{"compound": "Cs8AuIn8Ga3", "space_group": "R-3c", "system": "temperature: 300", "method": "Boltzmann equation in r2SCAN", "mean phonon thermal conductivity at room temperature calculated with the r2SCAN functional [W/(m K)]": 0.23, "lowest directional κ_L at room temperature (r2SCAN, phonon BTE) [W/(m K)]": 0.22, "highest-to-lowest directional ratio of lattice thermal conductivity κ_l at room temperature obtained by solving the BTE with r2SCAN force constants": 1.06, "average relative linewidth ⟨Γ/ω⟩ at room temperature from the r2SCAN phonon Boltzmann equation [%]": 6.40, "Wigner coherence term as a fraction of the total lattice thermal conductivity at room temperature (r2SCAN, Boltzmann transport) [%]": 35.96}
{"compound": "Ca2Pt3O8", "space_group": "R-3m", "system": "temperature: 300", "method": "Boltzmann equation in r2SCAN", "mean phonon thermal conductivity at room temperature calculated with the r2SCAN functional [W/(m K)]": 26.6, "lowest directional κ_L at room temperature (r2SCAN, phonon BTE) [W/(m K)]": 15.84, "highest-to-lowest directional ratio of lattice thermal conductivity κ_l at room temperature obtained by solving the BTE with r2SCAN force constants": 2.02, "average relative linewidth ⟨Γ/ω⟩ at room temperature from the r2SCAN phonon Boltzmann equation [%]": 0.65, "Wigner coherence term as a fraction of the total lattice thermal conductivity at room temperature (r2SCAN, Boltzmann transport) [%]": 0.99}
{"compound": "6H-GaN", "space_group": "P63mc", "system": "temperature: 300", "method": "Boltzmann equation in r2SCAN", "mean phonon thermal conductivity at room temperature calculated with the r2SCAN functional [W/(m K)]": 161.0, "lowest directional κ_L at room temperature (r2SCAN, phonon BTE) [W/(m K)]": 128.84, "highest-to-lowest directional ratio of lattice thermal conductivity κ_l at room temperature obtained by solving the BTE with r2SCAN force constants": 1.37, "average relative linewidth ⟨Γ/ω⟩ at room temperature from the r2SCAN phonon Boltzmann equation [%]": 0.20, "Wigner coherence term as a fraction of the total lattice thermal conductivity at room temperature (r2SCAN, Boltzmann transport) [%]": 0.00, "measured": "GaN (phase not stated): thermal conductivity = 2.1 W/(cm K), or 210 W/(m K) (298 K, high-quality single crystal)"}
{"compound": "cesium silver aluminum oxide (Cs3AgAl4O8)", "space_group": "P-1, no. 2", "system": "temperature: 300", "method": "Boltzmann equation in r2SCAN", "mean phonon thermal conductivity at room temperature calculated with the r2SCAN functional [W/(m K)]": 1.24, "lowest directional κ_L at room temperature (r2SCAN, phonon BTE) [W/(m K)]": 0.32, "highest-to-lowest directional ratio of lattice thermal conductivity κ_l at room temperature obtained by solving the BTE with r2SCAN force constants": 5.88, "average relative linewidth ⟨Γ/ω⟩ at room temperature from the r2SCAN phonon Boltzmann equation [%]": 3.11, "Wigner coherence term as a fraction of the total lattice thermal conductivity at room temperature (r2SCAN, Boltzmann transport) [%]": 30.94}
{"compound": "Be2PN3", "space_group": "Cc", "system": "temperature: 300", "method": "Boltzmann equation in r2SCAN", "mean phonon thermal conductivity at room temperature calculated with the r2SCAN functional [W/(m K)]": 137.0, "lowest directional κ_L at room temperature (r2SCAN, phonon BTE) [W/(m K)]": 119.97, "highest-to-lowest directional ratio of lattice thermal conductivity κ_l at room temperature obtained by solving the BTE with r2SCAN force constants": 1.34, "average relative linewidth ⟨Γ/ω⟩ at room temperature from the r2SCAN phonon Boltzmann equation [%]": 0.17}
{"compound": "rhombohedral Lu6MoO12", "system": "temperature: 300", "method": "Boltzmann equation in r2SCAN", "mean phonon thermal conductivity at room temperature calculated with the r2SCAN functional [W/(m K)]": 3.06, "lowest directional κ_L at room temperature (r2SCAN, phonon BTE) [W/(m K)]": 2.77, "highest-to-lowest directional ratio of lattice thermal conductivity κ_l at room temperature obtained by solving the BTE with r2SCAN force constants": 1.31, "mean phonon Γ/ω (r2SCAN, 300 K) [%]": 3.0, "Wigner coherence term as a fraction of the total lattice thermal conductivity at room temperature (r2SCAN, Boltzmann transport) [%]": 15.91}
{"compound": "RbSnBi intermetallic", "space_group": "C2221, no. 20", "system": "temperature: 300", "method": "Boltzmann equation in r2SCAN", "mean phonon thermal conductivity at room temperature calculated with the r2SCAN functional [W/(m K)]": 0.27, "lowest directional κ_L at room temperature (r2SCAN, phonon BTE) [W/(m K)]": 0.26, "highest-to-lowest directional ratio of lattice thermal conductivity κ_l at room temperature obtained by solving the BTE with r2SCAN force constants": 1.08, "average relative linewidth ⟨Γ/ω⟩ at room temperature from the r2SCAN phonon Boltzmann equation [%]": 4.48, "Wigner coherence term as a fraction of the total lattice thermal conductivity at room temperature (r2SCAN, Boltzmann transport) [%]": 14.08}
{"compound": "ZnAlSiN3", "space_group": "P21, no. 4", "system": "temperature: 300", "method": "Boltzmann equation in r2SCAN", "mean phonon thermal conductivity at room temperature calculated with the r2SCAN functional [W/(m K)]": 53.3, "average relative linewidth ⟨Γ/ω⟩ at room temperature from the r2SCAN phonon Boltzmann equation [%]": 0.53, "Wigner coherence term as a fraction of the total lattice thermal conductivity at room temperature (r2SCAN, Boltzmann transport) [%]": 0.53}